First-principles data

HfZrO4 (space group Pc), Ag on Hf's site, polar orthorhombic phase, Hf and Zr in alternate (001) planes, charge +1, spin 1, about C1 symmetry, nucleus: Zr with 7 O at 2.02 to 2.26 Å, 4.37 Å from the atom with the most spin | HSE06 (remark: not checked against measurements; a lower, rearranged state exists) | e²qQ/h (⁹¹Zr): -36.5 MHz | asymmetry parameter η: 0.58